Q: What does r²SCAN give for Sc3Zr2N4 in R-3m?
A: The B0 is 170 GPa.